With r2SCAN+rVV10, we obtain for the CsCl-type NiAl(110) / one sheet of 2H-MoS2 / CsCl-type NiAl(110) junction (listed from the bottom up, matched at 9:12:9 surface cells, strained by up to 1.7%, each crystal's close-packed rows turned from the last one's by 14° then 14°, taking the sheet's zigzag rows) (remark: an idealized interface) an interlayer spacing (between the lower NiAl and the 2H-MoS2) of 2.35 Å, a shortest Al-S distance (between the lower NiAl and the 2H-MoS2) of 2.45 Å and a shortest Ni-S distance (between the lower NiAl and the 2H-MoS2) of 2.22 Å.
With HSE06-D3(BJ)//r2SCAN+rVV10, we obtain for the reaction O-H* + AlMe3 → O-AlMe2* + CH4 (first ligand exchange) on hydroxylated anatase TiO<sub>2</sub>(001) surface with a terminal OH density of 4.7 nm⁻² (1.28 nm² surface cell) (remark: not checked against measurements; other bonds change too) a reaction energy from separated reactants to separated products of -2.53 eV and a ΔE<sub>rxn</sub> from the separated reactants to the adsorbed products, prior to desorption of -2.35 eV.
With r2SCAN+rVV10, we obtain for the reaction BH3(g) → BH2* + H* (dissociative adsorption) at the two atoms of one dimer (bare Si and bare Si) on clean Si<sub>0.75</sub>Ge<sub>0.25</sub>(001)-(2×1) surface (2.41 nm² surface cell) (remark: one random arrangement of the alloy) a zero-point correction to E<sub>a</sub> from the adsorbed state of -0.05 eV, a change in the transition-state energy on including ZPE, versus separated reactants of 0.06 eV, a zero-point vibrational energy (ZPVE) correction to the adsorption energy of the reactant before it reacts of 0.10 eV and a ΔZPE of reaction (separated reactants → product) of 0.07 eV.
Calculations on the reaction Mo(CO)6 → Mo(CO)5* + CO* at a full inhibitor layer of 1-octanethiol (bound by OctSH → C8H17S* + ½ H2; 5.9 per nm²), less one molecule per cell, on Mo(110) (clean surface) (1.54 nm² supercell) with optB88-vdW//r2SCAN+rVV10 (remark: not checked against measurements; the reference layer relaxed to a lower form; the top may be a constrained point on the way into the layer) yield a TS energy relative to separated reactants of 3.59 eV and a ΔE‡ shift of the TS level by the inhibitor (inhibited − uninhibited, best site on each) of 7.90 eV.
With ωB97X-D3(BJ), we obtain for gaseous WH(O)F3 a permanent dipole moment of 0.60 D.
Calculations on the dipolar dissociation (DD) channel e⁻ + SOBr<sub>2</sub> → Br⁻ + [SOBr]⁺ + e⁻ (gas phase) with B2GP-PLYP-D3(BJ)//ωB97X-D3(BJ) (remark: not checked against measurements) yield a thermochemical threshold at 0 K of 7.68 eV.
With r2SCAN-D4/SMD//B3LYP-D4 with no outer waters, we obtain for the conversion of [GeF(OH)<sub>3</sub>(H<sub>2</sub>O)] to [GeF<sub>2</sub>(OH)<sub>2</sub>(H<sub>2</sub>O)<sub>2</sub>] by uptake of one HF molecule in water (remark: not checked against measurements, and ωB97M-V/SMD's mean absolute error on binding constants is 8.1 log units) a log K at 25 °C of 1.8.
With r²SCAN, we obtain for an In atom (bonded to 5 O; 3.15 Å from the defect) at interstitial H (charge -1; as a hydroxyl; nearest metals Ga at 2.6 Å, In at 2.6 Å, In at 2.6 Å, In at 2.7 Å and In at 3.2 Å) in a-In-Ga-O (cation ratio In:Ga = 1:1) (remark: such values missed their lab check, which had only other elements; a learned potential made the glass; it may ionize in a larger cell; metals trap two of the electrons, and in HSE06 such forms are almost never as stable as charge +1) a C_Q (e²qQ/h) of ¹¹⁵In of 320 MHz and a η (EFG) of 0.38.
Calculations on an O atom (bonded to 1 In and 3 Zn at 1.90 to 2.07 Å) in amorphous In-Ga-Zn oxide (In:Ga:Zn = 1:1:2) (defect-free, quenched sample 4) with HSE06 on r2SCAN geometries (remark: such values missed their lab check; a learned potential made the glass) yield an oxygen-17 quadrupolar coupling C_Q of -3.72 MHz.
With HSE06 on r2SCAN geometries, we obtain for an H atom (neighbours Zn at 1.78 Å (which has 3 O), Zn at 1.80 Å (3 O); nearest O at 2.45 and 2.48 Å; H at 1.52 Å) at an O vacancy holding two H (charge +1; as two H on metals; the missing O was bonded to 2 Ga and 1 Zn; nearest metals Ga at 2.0 Å, Zn at 2.0 Å, Ga at 2.4 Å, Zn at 3.1 Å and Ga at 3.2 Å) in a-Ga-Zn-O (cation ratio Ga:Zn = 1:1) (remark: a learned potential made the glass; the structure isn't a minimum in HSE06; this form is never the stable one in HSE06) a Fermi contact term of the ¹H hyperfine interaction of 472 MHz, a smallest-magnitude principal value of the ¹H hyperfine tensor of 464 MHz, an intermediate-magnitude principal value of the ¹H hyperfine tensor of 466 MHz and a ¹H hyperfine coupling tensor principal component (largest in magnitude) of 484 MHz.
Calculations on Ge hopping between interstitial positions in zincblende SiC (path: the lowest for long-range travel, charge 0) with DD-r2SCAN (remark: not checked against measurements) yield a migration energy of 2.11 eV.
Calculations on anatase TiO2 with 2 Al for Ti and 1 O vacancy in 8 formula units (lowest arrangement found, (101) film at 0% biaxial strain, space group P-1) with r2SCAN+rVV10 (remark: not checked against measurements; the anatase cell is partly reconstructed; for one orientation of the dopants) yield a Ti effective coordination number of 5.4, a maximum atomic displacement of Ti relative to its ideal position of 0.50 Å and a maximum atomic displacement of O relative to its ideal position of 1.28 Å.